Computed values

| Formula | System | Functional | Remark | Out-of-plane zero-field polarization of the structure in the film's middle (counted from cubic fluorite) [μC/cm²] | Electric displacement field in the film's middle [μC/cm²] | Out-of-plane strain in the film's middle (relative to the bulk at the same in-plane lattice) [%] |
|---|---|---|---|---|---|---|
| a shorted capacitor of polar (Pca21) HfO2 (001) between Si-ended NiSi2(001) electrodes | 8 cation planes thick, fluorite-type NiSi2 strained to fit the film, abrupt single-domain model, polarization counted from cubic fluorite | r2SCAN+rVV10 | not checked against measurements; the electrode is strained by up to 6.7%; an electrode reconstructed | 53.5 | 52.7 | 0.0 |